Calculated properties

According to HSE06 hybrid DFT, monoclinic La8W2Te4SeS (C2/m) has a ΔEf of -1.06 eV per atom.
At the AM05 level, cubic NaPbRhH6 (F-43m) shows a ΔEf of -0.11 eV per atom.
According to PET-MAD-S 1.6 (machine-learned potential), monoclinic IrSnTe4 (C2) has a ΔEf of -0.24 eV per atom.
According to HSE06 hybrid DFT, tetragonal Cd2SnSiAs4 (I-42m) (remark: doubtful: it includes the strain energy of another functional's geometry) has a ΔEf of -0.15 eV per atom.
According to HSE06 hybrid DFT, tetragonal YVNO (P4/mmm) has a ΔEf of -2.20 eV per atom.
According to DFT-LDA, monoclinic CoTeCl (C2/m) (remark: doubtful: it includes the strain energy of another functional's geometry) has a ΔEf of -0.46 eV per atom.
According to r2SCAN meta-GGA, Cu3AuMg6 (Amm2) has a ΔEf of -0.18 eV per atom.
At the r2SCAN meta-GGA level, orthorhombic Ag7Al (Pmmm) shows a ΔEf of -0.02 eV per atom.